| Formula | Symmetry | experiment | Method | Result |
|---|---|---|---|---|
| lanthanum dialuminide | Imma, No. 74 | - | r²SCAN | mean Bader charge (La) 1.18 e; mean Bader charge (Al) -0.59 e |
| CeAg2SnBr8 | P2/m, No. 10 | - | r²SCAN+rVV10 | formation energy -1.1 eV per atom |
| rubidium hexafluorozirconate | Cmcm, No. 63 | - | r²SCAN | field gradient Vzz (Rb) 2.06 ×10²¹ V/m²; field gradient's asymmetry (Rb) 0.31; quadrupole coupling size (Rb) 6.65 MHz; highest NQR line (Rb) 3.38 MHz; field gradient Vzz (Zr) -9.05 ×10²¹ V/m²; field gradient's asymmetry (Zr) 0.83 |
| Hf2Pt2Sn | P4/mbm, No. 127 | - | r²SCAN | nearest neighbours (Hf–Pt) 2.75 Å; nearest neighbours (Pt–Sn) 2.94 Å |
| Hf4MoPd3 | P4/mmm, No. 123 | - | r²SCAN | field gradient Vzz (Mo) 11.7 ×10²¹ V/m²; field gradient's asymmetry (Mo) 0.00; quadrupole coupling size (Mo) 6.21 MHz; highest NQR line (Mo) 1.86 MHz |
| Y6Zn2Ga | Immm, No. 71 | - | r²SCAN | calculated band gap 0.0 eV |
| Mg5Ag6Zn | Immm, No. 71 | - | r²SCAN | resistivity times mean free path along worst axis 12.2 ×10⁻¹⁶ Ω m² |
| HfRhPtZn | F-43m, No. 216 | - | r²SCAN | reflectance (450 nm) 42 %; reflectance (550 nm) 33 %; reflectance (633 nm) 46 %; reflectance (650 nm) 49 % |
| C11H8Cl2N2OS | P-1 | - | r²SCAN+rVV10 | field gradient Vzz (O) -14.5 ×10²¹ V/m²; field gradient's asymmetry (O) 0.16; quadrupole coupling size (O) 8.96 MHz; highest NQR line (O) 2.67 MHz; field gradient Vzz (S) 16.7 ×10²¹ V/m²; field gradient's asymmetry (S) 0.47 |
| Ba5Cr3O13 | P21 | - | r²SCAN+U | electron mass (along b) 43 m_e |
| BaCr(AsO4)2 | C2/m, No. 12 | - | r²SCAN+U | electrons per atom (filled shells, Ba 5p) 5.9; band centre from the valence band top (filled shells, Ba 5p) -10.31 eV; electrons per atom (filled shells, Cr 3d) 3.9; band centre from the valence band top (filled shells, Cr 3d) -2.99 eV; electrons per atom (filled shells, As 4s) 0.5; band centre from the valence band top (filled shells, As 4s) -8.64 eV |
| BeS | P63mc | BeS (F-43m): band gap 5.5 eV | HSE06 | calculated band gap 4.2 eV |